Calculated properties

diffusion of the Si self-interstitial along the (103)[010] symmetric tilt grain boundary in C11b MoSi2; DFT-PBEsol (remark: not checked against measurements); segregation energy from the same defect in bulk MoSi2 (negative if bound): -0.21 eV
diffusion of the interstitial N along the coincidence interface of tetragonal MoSi2(110) with Ti(0001), matched at 4:9 surface cells, rotated by 0.1°, Ti strained by 2.8% and 2.5%; DFT-PBEsol (remark: the same calculation in r2SCAN missed its lab check; an idealized interface; the defect probably lies lower away from the interface); segregation energy from the same defect in bulk MoSi2 (negative if bound): -5.45 eV